Compound	Space group	Case	Theory	Remark	Result
Zn$_{2}$Si$_{2}$PSb$_{2}$As	C2	(001)-plane biaxial strain: +4.5%	DFT (PBEsol)	-	cell volume per atom 25 Å³/atom
WTi$_{2}$S$_{4}$Se$_{2}$	P-6m2	-	r2SCAN+D3(BJ)	-	calculated E$_{gap}$ 0.0 eV
BiInSe2Te	R-3m	-	mBEEF	-	hole eff. mass (directional harmonic avg.) 1.114 m0
MgPb$_{3}$Se$_{2}$Te$_{2}$	R3m	(10-10)-plane biaxial strain: -2%	DFT (PBEsol)	-	cell volume per atom 28 Å³/atom
PtSeO$_{4}$	Cmcm	-	HSE06 hybrid DFT	-	cell volume per atom 12 Å³/atom
Fe2GaSi	P4/mmm	-	DFT (PBEsol)	-	bulk modulus B 231 GPa
Zr$_{4}$PdPtNi$_{2}$Si$_{4}$	Pm	-	MACE-MPA-0 (machine-learned potential)	-	bulk modulus B 157 GPa
Ruddlesden-Popper dibarium stannate	-	-	DSH	-	calculated smallest direct gap 5.977 eV
BaAgAl$_{3}$	I4mm	-	DFT (PBEsol)	-	length of lattice vector a 4.459 Å; lattice parameter c 11.44 Å; ρ 4.761 g/cm^3; mean nearest-neighbour (NN) spacing 2.812 Å
EuHg	Pm-3m	starting from the orthorhombic Pnma phase	DFT (PBEsol)	doubtful	N(E) within ~0.4 eV of E$_{F}$ 2.946 states/eV per atom
ScFeO$_{3}$	R-3c	-	DFT-LDA	-	calculated E$_{gap}$ 0.0 eV
C$_{12}$H$_{10}$Cl$_{2}$ZnN$_{2}$O$_{4}$	P-1	ε_[100] = -3%, uniaxial	HSE06+D3	-	calculated smallest direct gap 3.903 eV; E(ε) − E(0) 1.063 meV/atom; uniaxial stress (tension positive) -1.003 GPa
LaGa$_{2}$Sb	P4/mmm	-	LDA+SOC	doubtful	mean Fermi velocity ⟨v$_{F}$⟩ 5.842 10⁵ m/s
GaIn$_{3}$N$_{2}$Sb$_{2}$	Pm	-	sX-LDA	-	calculated E$_{gap}$ 0.0 eV
C$_{18}$H$_{12}$N$_{4}$	P-1	at 0.5 GPa	MVS	doubtful	hole eff. mass (directional harmonic avg.) 0.831 m0
MoAsP	P2/c	-	r2SCAN meta-GGA	-	average nearest-neighbor distance at the 8-coordinate Mo site 2.587 Å